Task: estimate the rev-vdW-DF2 on r²SCAN+rVV10 geometries result for one Ar atom in Si$_{2}$N$_{2}$O with an amorphous structure (remark: not checked against measurements; a learned potential made the glass; in some cells counted from a lower form of the glass).
Answer: solution energy at the lowest site (from the free gas, negative if bound, median over 5 cells) 0.35 eV

Task: estimate the r²SCAN+rVV10 result for SiH$_{4}$ on am-SiO$_{2}$ with a surface Si-CH$_{3}$ concentration of 4.1×10¹⁴ cm⁻² (molecular adsorption, coverage 0.69 nm⁻²) (remark: one small patch, and a learned potential made the glass).
Answer: deformation energy of the surface 0.00 eV, deformation energy of the adsorbate 0.00 eV, interaction energy of the deformed adsorbate and surface -0.28 eV, nonlocal dispersion term of the adsorption energy -0.20 eV, zero-point energy change on adsorption 0.04 eV and highest harmonic wavenumber of the adsorbate 2254 cm-1

Q: What does LC-ωPBE-D3(BJ)/SMD//B3LYP-D4 give for H$_{2}$PO$_{4}$⁻-induced splitting of the B–O bond in the borosilicate glass model B(OH)$_{2}$-OSi(OH)$_{3}$ under aqueous conditions (associative attack at 1 molar etchant, with 3 more water molecules included explicitly) (remark: this method missed its lab check; in ωB97M-V/SMD it lies below a neighboring minimum, so is no barrier from that side)?
A: The Gibbs energy of the second transition state relative to the separated reactants (H transfer, 25 °C) is 28.0 kJ/mol and the Gibbs energy of the third transition state relative to the separated reactants (B-O breaks, 25 °C) is 33.2 kJ/mol.

Task: estimate the HSE06+D3(BJ)//r²SCAN+rVV10 result for Pd_4 on fully CH$_{3}$-terminated Si(111) (one CH$_{3}$ on each top Si atom) (putative global minimum, unreacted with the surface) (remark: the same calculation in r2SCAN+rVV10 missed its lab check; a much lower form may have been missed; rests on an intact structure that is metastable against reacting with the surface).
Answer: binding energy per atom against free atoms (positive if bound) 1.65 eV and energy to split into adsorbed clusters of 2 and 2 atoms 0.61 eV

Task: estimate the HSE06 result for O on N's site next to a vacancy of N in wurtzite AlN (P63mc) (charge -1, spin 1/2, about Cs symmetry, nucleus: Al with 3 N at 1.91 to 1.95 Å, 2.65 Å from the atom with the most spin, mean of 2 alike) (remark: the isotropic part lacks core polarization).
Answer: isotropic ²⁷Al hyperfine coupling a 341 MHz and axial ²⁷Al hyperfine coupling b (A∥ = a + 2b) 19.5 MHz

Q: What does PBEsol give for interstitial Zr in diamond-cubic Ge (Fd-3m) (in the lowest form on its migration path) (remark: the same calculation in r2SCAN missed its lab check)?
A: The relaxation volume (charge +2, Fermi level at the valence band top) is 26.1 Å³ and the relaxation volume (charge +2, Fermi level at the conduction band bottom) is 40.2 Å³.

Task: estimate the r2SCAN result for polar orthorhombic (Pca21) HfO2 with Y on 6.25% of the cation sites and Nb on 6.25% of the cation sites ((001) film at -2% biaxial strain, one quasi-random Hf28Y2Nb2O64 cell) (remark: not checked against measurements).
Answer: mean static permittivity (at fixed strain) 21.2, static permittivity normal to the film (at fixed strain) 22.2, mean optical permittivity 4.80, static permittivity along the long axis a (at fixed strain) 18.8, static permittivity along b (at fixed strain) 22.4 and static permittivity along the polar axis c (at fixed strain) 22.2

Q: What does RPBE on rescaled r²SCAN geometries give for an isolated 1.04 nm thick (100) slab of cubic RuAl (#221) (conduction along [010] at 300 K, 7 layers of atoms, each face ending in aluminum) (remark: not checked against measurements)?
A: The ballistic conductance per width is 10.2 G₀/nm, the ballistic conductance per cross-sectional area is 0.749 ×10¹⁵ S/m², the ratio to the bulk's ballistic conductance per area is 0.604 and the ratio to the bulk's conductivity (at the same constant relaxation time) is 0.568.

Task: estimate the r²SCAN+rVV10 result for CH2F2 adsorbed on bare W(110) (coverage 0.88 per nm², intact).
Answer: deformation energy of the surface 0.02 eV, deformation energy of the adsorbate 0.02 eV, interaction energy of the deformed adsorbate and surface -0.40 eV, nonlocal dispersion term of the adsorption energy -0.22 eV, zero-point energy change on adsorption 0.02 eV and highest harmonic wavenumber of the adsorbate 3134 cm-1

Task: estimate the B3LYP-D4/C-PCM with 12 explicit outer waters result for the [In(C$_{3}$H$_{11}$N$_{2}$)(OH)(H$_{2}$O)$_{4}$]3+ cation in aqueous media (octahedral, singlet, ligand bound by 1 amine N, protonated at amine N; ligand, in any protonation state: 1,3-diaminopropane).
Answer: mean bond length from In to the ligand's amine N 2.244 Å, mean bond length from In to hydroxide 2.100 Å, mean bond length from In to water 2.242 Å, number of hydrogen bonds donated to the outer waters 11 and number of hydrogen bonds accepted from the outer waters 2

Q: What does HSE06 ΔSCF on r²SCAN+rVV10 geometries give for an F atom (bonded to Hf, and to Hf of the surface; one of 3 alike) of intact adsorbed HfF4 on amorphous HfO2 with 6.7 OH per nm² (coverage 0.84 per nm²) (remark: its lab check passed, but had no case like this; one small patch, and a learned potential made the glass)?
A: The core-level F 1s binding energy (from the vacuum level of the adsorbate-free surface, calibrated to one measured line) is 689.30 eV.

Q: What does r²SCAN on r²SCAN+rVV10 geometries give for the reaction Si-O + H2O → Si-OH + H-O of one molecule with one Si-O bond in Y$_{2}$Si$_{2}$O$_{7}$ with an amorphous structure (at the bond with the lowest-energy activated complex found) (remark: barely checked against measurements; a learned potential made the glass; probably about 0.2 eV too low, to judge by coupled cluster on molecules; the search is unsure in glasses with a metal; the molecule may have easier ways to react; the attacked bond doesn't fully break; a higher saddle may lie on the way; includes the molecule's move from another atom, where it may react more easily)?
A: The activation barrier (from the molecule's lowest state beside the bond) is 1.05 eV.

Q: What does r²SCAN + a Boltzmann-Landauer line model give for a polycrystalline C11b MoSi2 interconnect line with a 1 nm nonconducting liner (trench twice as deep as wide, 295 K, diffuse (p = 0) walls, grain length equal to conductor width) (remark: not checked against measurements; some of the line model's inputs missed their lab checks; the comparison may favor copper; the grain boundaries' resistance may depend on the cell; the grain boundaries' resistance may not be converged)?
A: The ratio of its resistance to that of a Cu line with a 1 nm liner (10 nm wide trench) is 46.9, the ratio of its resistance to that of a Cu line with a 1 nm liner (20 nm wide trench) is 39.8 and the ratio of its resistance to that of a Cu line with a 1 nm liner (50 nm wide trench) is 29.5.

Q: What does optB86b-vdW on r²SCAN geometries give for Co incorporated on the Ta sublattice in hexagonal TaB$_{2}$ (#191) (remark: not checked against measurements)?
A: The solution energy (against bulk Co and bulk Ta) is 1.02 eV.

Task: estimate the rev-vdW-DF2 result for Ti(cyclo[CCHCHCHCHCH])(C6H6) adsorbed on Si-terminated C54-TiSi2(111) precovered with 15.4 Si per nm² (periodic surface cell of 1.82 square nanometres) (remark: the surface itself rearranges; the layer rearranges into a lower form than its reference; the layer is metastable).
Answer: shortest bond from adsorbate Ti to surface Si 2.71 Å, shortest bond from adsorbate C to surface Si 1.90 Å, longest Ti-C bond length within the adsorbate 2.43 Å and longest C-C bond length within the adsorbate 1.44 Å

Q: What does RPBE//r²SCAN+rVV10 give for the etch step *MoOCl2 + *Cl → MoOCl3(g) (the Mo is an adatom, and takes Cl from the terrace) on Mo(110) with 0.9 Cl per nm² on its terrace (1.12 nm² cell) (remark: not checked against measurements; the open-shell product is less sure)?
A: The reaction energy (to the separated products) is 3.66 eV.